First-principles data

Crystal, Symmetry, Method, Remark, Result
Hf2Si/SiGe(110) Schottky junction, -, r2SCAN with HSE06 band edges, -, n-type SBH 0.562 eV; p-type SBH 0.472 eV
P6/mmm CoSn(10-10) on Pca21 Bi2MoO6(110), -, r2SCAN+rVV10, this method failed a lab check: work of separation, ideal work of separation 1.13 J/m^2
BaTa2Nb2O6, P4/mmm, r2SCAN meta-GGA, -, net magnetization 0.00 μ_B/atom
InxGa1−xAs (x = 0.5625)/InxAl1−xP (x = 0.75) on a (001) InP substrate, -, HSE06 + SOC, -, conduction band step from In0.5625Ga0.4375As to In0.75Al0.25P 0.654 eV; valence band step from In0.75Al0.25P to In0.5625Ga0.4375As 0.504 eV; theoretical band gap of In0.5625Ga0.4375As 0.601 eV; theoretical band gap of In0.75Al0.25P 1.76 eV